DFT results

orthorhombic palladium monosilicide (space group Pnma, orthorhombic), free-standing [100] nanowire (d = 0.45 nm), wire stoichiometry Pd3Si3, 6 atoms in the 1D unit cell by PBEsol on rescaled r2SCAN geometries (remark: partly reconstructed from the ideal cut) -> calculated Eg 0.35 eV [measured: undoped PdSi (B31, Pnma): band gap 0 eV (a metal, no gap)]
decomposition of CoH(PF3)4* to CoH(PF3)3* + PF3* on CH3-covered Co/Si-terminated CoSi(100) at 5.1 CH3/nm², periodic surface cell of 1.56 square nanometres by r2SCAN+rVV10//rev-vdW-DF2 (remark: the same calculation in rev-vdW-DF2 missed its lab check on clean surfaces' barriers; only an estimate, as no saddle converged; the slab's lower magnetic state isn't used) -> saddle-point energy with respect to the gaseous reactant 1.04 eV